At the WC level, a Cd_Sr center in distrontium stannate (Sr2SnO4) [P42/ncm] (1 in 8) shows a substitutional energy of 4.33 eV.
According to PET-MAD-S 1.6 (machine-learned potential), a Sn_Bi center (9-fold site) in Bi3Sr2 [C2/m] (1 in 15) has a substitutional energy of 0.55 eV.
At the r2SCAN+SOC level, a Ca_Sr center (site 2 of 2) in Al2O9Sr3Ta [P-3m1] (1 in 9) (remark: doubtful: it includes the strain energy of another functional's geometry) shows a substitutional energy of 0.22 eV.
At the r2SCAN+SOC level, Ag substituting for Al in Pt3Al [P4/mbm] (1 in 8) (remark: doubtful: it includes the strain energy of another functional's geometry) shows a substitutional energy of 3.39 eV.
According to HSE06 hybrid DFT, a Rb dopant on a K site in CsKZnSn [Amm2, No. 38] (1 in 8) (remark: doubtful: it includes the strain energy of another functional's geometry) has a substitutional energy of -0.01 eV.
According to SOGGA, a Br_S center (site 2 of 4) in Mg3S4Te2Zn3 [P3m1] (1 in 12) (remark: doubtful) has a substitutional energy of 0.97 eV.
At the r2SCAN+rVV10 level, an Au_Rh center in Cu3Mg4Rh [P4/mmm] (1 in 4) shows a substitutional energy of -0.20 eV.
At the r2SCAN meta-GGA level, a Bi_Hf center in barium hafnium sulfide (BaHfS3) [Cmmm] (1 in 6) shows a substitutional energy of 5.71 eV.
According to MACE-MPA-0+D3(BJ) (machine-learned potential), an Al_Be center in BeHgS2 [P-4m2] (1 in 8) has a substitutional energy of 0.05 eV.
At the r2SCAN meta-GGA level, Mn substituting for Ta in double perovskite Sr2AlTaO6 [Fm-3m] (1 in 4) shows a substitutional energy of 6.36 eV.
At the AM05 level, Ge substituting for Al (8-fold site) in HfNi4Al3 [R-3m] (1 in 12) (remark: doubtful: it includes the strain energy of another functional's geometry) shows a substitutional energy of 0.95 eV.
According to optB86b-vdW, a Be_Mg center in magnesium tetraboride (MgB4) [Pnma] (1 in 8) (remark: doubtful: it includes the strain energy of another functional's geometry) has a substitutional energy of 1.50 eV.
At the optB88-vdW level, a Be_Pt center in tetragonal platinous sulfide (1 in 16) (remark: doubtful: it includes the strain energy of another functional's geometry) shows a substitutional energy of -0.39 eV.
According to PET-OMAD-S (machine-learned potential), a W_Ta center in NiRhTaZn [I-4m2] (1 in 8) has a substitutional energy of 1.23 eV.
At the PET-OMat-S (machine-learned potential) level, a Sb_Te center in CdHgMg2Te4 [I-4] (1 in 16) shows a substitutional energy of 1.46 eV.
According to r2SCAN+SOC, Bi substituting for Sb in CaPtSb [Pnma] (1 in 8) (remark: doubtful: it includes the strain energy of another functional's geometry) has a substitutional energy of 0.78 eV.
According to r2SCAN+rVV10, a Ge_B center in BCa3O3P [P63/mmc] (1 in 6) has a substitutional energy of 4.52 eV.
According to r2SCAN+D3(BJ)-ATM, a Ga_Pd center in BaCl4Pd [Pbcn] (1 in 4) has a substitutional energy of -0.56 eV.
At the vdW-DF-C09 level, a Pt_In center in indium(II) telluride-II (1 in 16) (remark: doubtful: it includes the strain energy of another functional's geometry) shows a substitutional energy of 0.67 eV.
At the DFT-LDA level, an As_Sn center in SnYZn [P63/mmc] (1 in 12) (remark: doubtful: it includes the strain energy of another functional's geometry) shows a substitutional energy of -0.33 eV.
At the BEEF-vdW level, a Cu_Mn center in lithium manganese(II) phosphate (LiMnPO4) [Cmcm] (1 in 4) (remark: not the ground state; doubtful: it includes the strain energy of another functional's geometry) shows a substitutional energy of 2.45 eV.
According to DFT (PBEsol), a Ni_Co center in C15 Co2Hf [Fd-3m] (1 in 16) has a substitutional energy of -0.11 eV.
At the MS0 level, Cr substituting for Ir in CaIrO3 [P6322] (1 in 6) (remark: doubtful: it includes the strain energy of another functional's geometry) shows a substitutional energy of -4.65 eV.
According to r2SCAN meta-GGA, a Co_Be center in B3 beryllium telluride (1 in 16) has a substitutional energy of 1.09 eV.